Calculated properties

1. InKCl2 (space group R-3m, No. 166): PBEsol+D3(BJ) (remark: doubtful: it relaxed to a cell whose proportions differ from the given one's by over 8%) volume 35 Å³/atom